{"compound": "WSeTe", "system": "nanosheet", "method": "PBE", "remark": "doubtful", "electron band mass [m0]": 0.52}